Calculated properties

PBEsol ΔSCF on r²SCAN+rVV10 geometries run on amorphous SiO2 with 4.1 OH groups/nm², surface O atom (bonded to Si, and to Si of the adsorbate; 0.3 Å below the adsorbate-free surface's top heavy atom; one of 2 alike) beside the adsorbed product of the step O-H* + O-SiHCl2* → (O)2SiHCl* + HCl (earlier: SiHCl3 binds at O-H and loses Cl as HCl), areal coverage of 0.69 per square nanometer (remark: its lab check passed, but had no case like this; one small patch, and a learned potential made the glass; the surface is metastable, as it has a lower form; the product may have lower forms) finished: O 1s core-level binding energy (CLBE, from the surface's pre-adsorption vacuum level, aligned to one measured peak) = 538.37 eV, O 1s chemical shift referenced to the substrate's own O 1s line = 0.21 eV
r²SCAN ΔSCF on r²SCAN+rVV10 geometries run on hydroxylated α-Al2O3(0001), with 15.3 bridging OH per nm², surface O atom (bonded to H and Al, and to Si of the adsorbate; donating an H bond to O; 0.3 Å above the adsorbate-free surface's top heavy atom) beside intact adsorbed SiF4, coverage 0.73 per nm² (remark: its lab check passed, but had no case like this; a bond of the surface opens) finished: O 1s core-level binding energy (CLBE, from the surface's pre-adsorption vacuum level, aligned to one measured peak) = 537.21 eV, O 1s chemical shift referenced to the substrate's own O 1s line = 2.97 eV, ΔBE_initial(O 1s) vs. substrate peak = 2.31 eV, final-state component of the O 1s CLS (referenced to the substrate line) = 0.66 eV
PBEsol ΔSCF on r²SCAN+rVV10 geometries run on (001) facet of monoclinic-phase HfO2, fluorinated to 7.6 bridging F per nm², surface O atom (bonded to H and 2 Hf; 0.1 Å below the adsorbate-free surface's top heavy atom) beside reacted HF (split into F (on Hf) and H (on O)), areal coverage of 0.95 per square nanometer (remark: its lab check passed, but had no case like this; one of several forms of this termination; the surface is metastable, as it has a lower form; other products may be lower) finished: O 1s core-level binding energy (CLBE, from the surface's pre-adsorption vacuum level, aligned to one measured peak) = 538.09 eV, O 1s chemical shift referenced to the substrate's own O 1s line = 1.57 eV